RuNb₃CrN₅ in Imm2 was studied in HSE06 hybrid DFT, where its theoretical band gap equals 0.0 eV.
Within SG4, Sc₂SeO₅ in Aem2 is found to have a theoretical minimum direct energy gap of 3.634 eV.
Experiment gives unstrained NaCl (phase not stated) a band gap of 8.5 eV (approximate, exciton absorption not clearly separated, optical absorption). Within r2SCAN meta-GGA, table salt (NaCl) in R3m (-1.5% biaxial strain in the (11-20) plane) is found to have a theoretical band gap of 5.5 eV.
Ti₂Ru₄Ni₂Al₃Si in I4mm was studied in vdW-DF3-opt1, where its electronic density of states near the Fermi level (within about 0.4 eV) equals 0.383 states/eV per atom.
Within HSE06 hybrid DFT, CuAlTe2 in I-42d (-3% biaxial strain in the (001) plane) is found to have a volume of 27 A^3/atom.
PbHg₄S₅ in I4/mmm (at 0.5 GPa) was studied in PET-OMat-S (machine-learned potential), where its volume equals 23 A^3/atom.
TaWCo₃Cu in R3m was studied in MACE-MPA-0 (machine-learned potential), where its volume equals 13 A^3/atom.
Cr₄BC in I422 (-0.8% biaxial strain in the (001) plane) was studied in MACE-MPA-0 (machine-learned potential), where its ΔE vs. the undeformed cell equals 2.603 meV/atom and its average of the two in-plane principal stresses (tension taken as positive) equals -5.866 GPa.